Simulation summary

formula; symmetry; theory; elastic Debye temperature θD [K]
In3 Te4 Tl1 Zr1; P-1, No. 2; MACE-MPA-0 (machine-learned potential); 119.5
Al2 O3 S3 Si2; P1, No. 1; SevenNet-l3i5 (machine-learned potential); 504.9
Co1 Mn1 Si2; C2/m, No. 12; GGA-PBEsol; 641.3
Cd1 Mg3 S4; P-43m, No. 215; PET-OMat-S (machine-learned potential); 304.4